wurtzite GaN (P63mc), Co on Ga's site, charge -1, 3 unpaired electrons, no free-carrier scattering, 1e20 defects/cm³ by PBEsol (partly with r2SCAN force constants) + T-matrix and Boltzmann transport (remark: the same calculation in r2SCAN missed its lab check on dopants that give free carriers; the defect's scattering is probably a little low; leaves out scattering by the defect's spin or reorientation) => lattice thermal conductivity at 300 K (perpendicular to c) 170 W/(m K), lattice thermal conductivity at 300 K (along c) 170 W/(m K)
zinc-blende aluminum arsenide, C_Al, charge -1, no free-carrier scattering by r2SCAN + T-matrix and Boltzmann transport (remark: this method missed its lab check on dopants that give free carriers; the defect's scattering is probably a little low) => lattice thermal conductivity at 300 K (1e17 defects/cm³) 100 W/(m K), lattice thermal conductivity at 300 K (1e18 defects/cm³) 98.1 W/(m K), lattice thermal conductivity at 300 K (1e19 defects/cm³) 82.1 W/(m K), lattice thermal conductivity at 300 K (1e20 defects/cm³) 40.7 W/(m K), lattice thermal conductivity at 300 K (1e21 defects/cm³) 13.3 W/(m K)
cassiterite (stannic oxide), Y_Sn, charge -1, no free-carrier scattering, 1e20 defects/cm³, averaged over directions by HSE06 (partly with r2SCAN force constants) + T-matrix and Boltzmann transport (remark: the same calculation in r2SCAN missed its lab check on dopants that give free carriers) => lattice thermal conductivity at 300 K (with only the defect's mass change) 46.4 W/(m K)
germanium-I, Cd_Ge, charge -2, no free-carrier scattering by r2SCAN + T-matrix and Boltzmann transport (remark: this method missed its lab check on dopants that give free carriers) => lattice thermal conductivity at 300 K (1e17 defects/cm³) 60.3 W/(m K), lattice thermal conductivity at 300 K (1e18 defects/cm³) 59.3 W/(m K), lattice thermal conductivity at 300 K (1e19 defects/cm³) 53.1 W/(m K), lattice thermal conductivity at 300 K (1e20 defects/cm³) 36.3 W/(m K), lattice thermal conductivity at 300 K (1e21 defects/cm³) 16.3 W/(m K)
β-silicon carbide, Ni_Si, charge +2, no free-carrier scattering, 1e20 defects/cm³ by HSE06 (partly with r2SCAN force constants) + T-matrix and Boltzmann transport (remark: the same calculation in r2SCAN missed its lab check on dopants that give free carriers; the defect's scattering is probably a little low; may not be converged in the phonon mesh; from a small supercell, whose images affect the defect strongly) => lattice thermal conductivity at 300 K (with only the defect's force-constant change) 329 W/(m K)
α-aluminum oxide (R-3c, rhombohedral), As_Al, charge -2, As relaxed off the site, no free-carrier scattering, 1e20 defects/cm³, averaged over directions by r2SCAN + T-matrix and Boltzmann transport (remark: this method missed its lab check on dopants that give free carriers; the defect's scattering is probably a little low) => lattice thermal conductivity at 300 K (with only the defect's force-constant change) 27.8 W/(m K)
cubic diamond (carbon), Ni_C, charge -1, 3 unpaired electrons, no free-carrier scattering by HSE06 (partly with r2SCAN force constants) + T-matrix and Boltzmann transport (remark: the same calculation in r2SCAN missed its lab check on dopants that give free carriers; leaves out scattering by the defect's spin or reorientation; rough, as it's largely extrapolated to long waves; from a small supercell, whose images affect the defect strongly) => lattice thermal conductivity at 300 K (1e21 defects/cm³) 208 W/(m K)
cubic boron nitride, Si_N, charge +2, 3 unpaired electrons, no free-carrier scattering, 1e20 defects/cm³ by r2SCAN + T-matrix and Boltzmann transport (remark: this method missed its lab check on dopants that give free carriers; leaves out scattering by the defect's spin or reorientation) => lattice thermal conductivity at 300 K (with only the defect's mass change) 585 W/(m K)
zinc-blende gallium(III) phosphide (F-43m, cubic), Mg_i, charge +2, no free-carrier scattering, 1e20 defects/cm³ by r2SCAN + T-matrix and Boltzmann transport (remark: this method missed its lab check on dopants that give free carriers; the defect's scattering is probably a little low) => lattice thermal conductivity at 300 K (with only the defect's force-constant change, as if it had no mass) 64.1 W/(m K)
monoclinic gallium(III) oxide, vacant Ga lattice site, tetrahedral Ga site, charge -3, no free-carrier scattering, 1e20 defects/cm³, averaged over directions by HSE06 (partly with r2SCAN force constants) + T-matrix and Boltzmann transport (remark: the same calculation in r2SCAN missed its lab check on dopants that give free carriers; the defect's scattering is probably a little low; the change in the bonds probably reaches beyond the atoms calculated; a lower structure may have been missed; this charge state may not be the stable one) => lattice thermal conductivity at 300 K (free paths limited by boundaries to 20 nm) 4.49 W/(m K), lattice thermal conductivity at 300 K (free paths limited by boundaries to 100 nm) 6.62 W/(m K), lattice thermal conductivity at 300 K (free paths limited by boundaries to 1000 nm) 9.68 W/(m K)
wurtzite zinc(II) oxide (P63mc, hexagonal), Li_i, charge +1, no free-carrier scattering, 1e20 defects/cm³, averaged over directions by PBEsol (partly with r2SCAN force constants) + T-matrix and Boltzmann transport (remark: the same calculation in r2SCAN missed its lab check on dopants that give free carriers; the defect's scattering is probably a little low) => lattice thermal conductivity at 300 K (with only the defect's force-constant change, as if it had no mass) 36.5 W/(m K)
ZB gallium(III) arsenide, Si_i, charge +2, no free-carrier scattering by HSE06 (partly with r2SCAN force constants) + T-matrix and Boltzmann transport (remark: the same calculation in r2SCAN missed its lab check on dopants that give free carriers; the defect's scattering is probably a little low; from a small supercell, whose images affect the defect strongly) => lattice thermal conductivity at 300 K (1e17 defects/cm³) 46.1 W/(m K), lattice thermal conductivity at 300 K (1e18 defects/cm³) 45.7 W/(m K), lattice thermal conductivity at 300 K (1e19 defects/cm³) 42.3 W/(m K), lattice thermal conductivity at 300 K (1e20 defects/cm³) 29.7 W/(m K), lattice thermal conductivity at 300 K (1e21 defects/cm³) 15.3 W/(m K)
β-silicon nitride, vanadium-for-silicon substitution, charge -1, 2 unpaired electrons, no free-carrier scattering, averaged over directions by PBEsol (partly with r2SCAN force constants) + T-matrix and Boltzmann transport (remark: the same calculation in r2SCAN missed its lab check on dopants that give free carriers; the defect's scattering is probably a little low; leaves out scattering by the defect's spin or reorientation; this method makes the pure crystal's conductivity far too high) => lattice thermal conductivity at 300 K (1e17 defects/cm³) 162 W/(m K), lattice thermal conductivity at 300 K (1e18 defects/cm³) 158 W/(m K), lattice thermal conductivity at 300 K (1e19 defects/cm³) 131 W/(m K), lattice thermal conductivity at 300 K (1e20 defects/cm³) 67.7 W/(m K), lattice thermal conductivity at 300 K (1e21 defects/cm³) 25.7 W/(m K)
zinc-blende InAs (F-43m), Si on In's site, charge +1, no free-carrier scattering, 1e20 defects/cm³ by r2SCAN + T-matrix and Boltzmann transport (remark: this method missed its lab check on dopants that give free carriers; the defect's scattering is probably a little low; the host's gap nearly or wholly closes in this functional) => lattice thermal conductivity at 300 K (free paths limited by boundaries to 20 nm) 2.80 W/(m K), lattice thermal conductivity at 300 K (free paths limited by boundaries to 100 nm) 5.73 W/(m K), lattice thermal conductivity at 300 K (free paths limited by boundaries to 1000 nm) 11.3 W/(m K)
wurtzite AlN (P63mc), P on Al's site, charge +2, no free-carrier scattering, 1e20 defects/cm³, averaged over directions by HSE06 (partly with r2SCAN force constants) + T-matrix and Boltzmann transport (remark: the same calculation in r2SCAN missed its lab check on dopants that give free carriers; the defect's scattering is probably a little low) => lattice thermal conductivity at 300 K (free paths limited by boundaries to 20 nm) 31.4 W/(m K), lattice thermal conductivity at 300 K (free paths limited by boundaries to 100 nm) 76.7 W/(m K), lattice thermal conductivity at 300 K (free paths limited by boundaries to 1000 nm) 159 W/(m K)
cubic boron arsenide (F-43m, cubic), F_As, neutral, F relaxed off the site, 1e20 defects/cm³ by PBEsol (partly with r2SCAN force constants) + T-matrix and Boltzmann transport (remark: the same calculation in r2SCAN missed its lab check; from a small supercell, whose images affect the defect strongly) => lattice thermal conductivity at 300 K (free paths limited by boundaries to 20 nm) 15.2 W/(m K), lattice thermal conductivity at 300 K (free paths limited by boundaries to 100 nm) 31.5 W/(m K), lattice thermal conductivity at 300 K (free paths limited by boundaries to 1000 nm) 50.2 W/(m K)
ZnInGaO4 (indium gallium zinc oxide) (R3m, rhombohedral), vacant Ga lattice site, ordered model, charge -3, no free-carrier scattering, 1e20 defects/cm³, averaged over directions by r2SCAN + T-matrix and Boltzmann transport (remark: this method missed its lab check on dopants that give free carriers; the defect's scattering is probably a little low; the real, disordered material conducts heat much less well; a lower structure may have been missed; this charge state may not be the stable one) => lattice thermal conductivity at 300 K (free paths limited by boundaries to 20 nm) 4.41 W/(m K), lattice thermal conductivity at 300 K (free paths limited by boundaries to 100 nm) 7.02 W/(m K), lattice thermal conductivity at 300 K (free paths limited by boundaries to 1000 nm) 11.4 W/(m K)
rock-salt magnesia, H_i, charge +1, no free-carrier scattering, 1e20 defects/cm³ by r2SCAN + T-matrix and Boltzmann transport (remark: this method missed its lab check on dopants that give free carriers; the defect's scattering is probably a little low) => lattice thermal conductivity at 300 K (free paths limited by boundaries to 20 nm) 17.1 W/(m K), lattice thermal conductivity at 300 K (free paths limited by boundaries to 100 nm) 26.3 W/(m K), lattice thermal conductivity at 300 K (free paths limited by boundaries to 1000 nm) 34.8 W/(m K)
zinc-blende aluminium phosphide, Mo_Al, charge +1, 2 unpaired electrons, no free-carrier scattering, 1e20 defects/cm³ by PBEsol (partly with r2SCAN force constants) + T-matrix and Boltzmann transport (remark: the same calculation in r2SCAN missed its lab check on dopants that give free carriers; the defect's scattering is probably a little low; leaves out scattering by the defect's spin or reorientation) => lattice thermal conductivity at 300 K (with only the defect's force-constant change) 64.1 W/(m K)
zinc-blende GeSi, Ta_Ge, ordered model, charge -1, 2 unpaired electrons, no free-carrier scattering by r2SCAN + T-matrix and Boltzmann transport (remark: this method missed its lab check on dopants that give free carriers; leaves out scattering by the defect's spin or reorientation; the real, disordered material conducts heat much less well) => lattice thermal conductivity at 300 K (1e17 defects/cm³) 126 W/(m K), lattice thermal conductivity at 300 K (1e18 defects/cm³) 117 W/(m K), lattice thermal conductivity at 300 K (1e19 defects/cm³) 83.1 W/(m K), lattice thermal conductivity at 300 K (1e20 defects/cm³) 38.0 W/(m K), lattice thermal conductivity at 300 K (1e21 defects/cm³) 12.9 W/(m K)